Computed values

At the r2SCAN on r2SCAN+rVV10 geometries level, a surface N atom (bonded to 3 Al, and to Si of the adsorbate; 0.1 Å above the adsorbate-free surface's top heavy atom) beside reacted SiH(NMe2)3 (split into C4H13N2Si (on Al and N) and C2H6N (on Al)) on clean AlN(10-10) (1.08 nm⁻² coverage) (remark: other products may be lower) shows a ground-state Bader charge of N of -2.38 e and a Bader atomic charge q(N) in the core-hole final state, hole charge counted of -1.77 e. According to r2SCAN, vacancy-compensated Ba-doped Hf0.5Zr0.5O2 (monoclinic, P21/c) with 3.12% Ba on cation sites and 1.56% vacancies on O sites (in-plane lattice fixed to the polar phase's (001) plane at +3% biaxial strain, most stable orientation of this phase, one Zr16Hf15BaO63 special quasirandom structure) (remark: not checked against measurements) has a smallest pseudocubic lattice constant of 5.123 angstrom, an intermediate pseudocubic lattice parameter of 5.206 angstrom and a longest pseudocubic axis of 5.447 angstrom.